Computed values

According to r2SCAN meta-GGA, ZrHfS (space group C2/m) has an atomic volume of 20 Å3/atom.

At the r2SCAN meta-GGA level, TlYCu2F8 (space group I422) shows a separation of the two highest valence bands in the VBM spin channel of 0.00 eV.